First-principles data

1. indium gallium antimonide In2GaSb3 [#9], (010) in-plane biaxial strain of +1%, no out-of-plane cell relaxation: PET-OMat-S+D3(BJ) (machine-learned potential) energy relative to the unstrained cell 2.017 meV/atom, mean in-plane stress, positive in tension 0.967 GPa